| crystal | functional | shortest distance across [Å] | interface dipole [eV] |
|---|---|---|---|
| P63/m Nb3Se4(10-10) on P42/mnm SnO2(110) | r²SCAN+rVV10 | 2.20 | -2.49 |
| rutile IrO<sub>2</sub> (101)/cubic CuI (110) stack | r²SCAN+rVV10 | 1.84 | 0.753 |
| rhombohedral Sb (0001)/hexagonal AlN (11-20) stack | r²SCAN+rVV10 | 2.21 | -0.0215 |
| tetragonal Ba<sub>2</sub>Nb<sub>5</sub>O<sub>9</sub> (001)/hexagonal InN (11-20) stack | r²SCAN+rVV10 | 2.20 | -0.997 |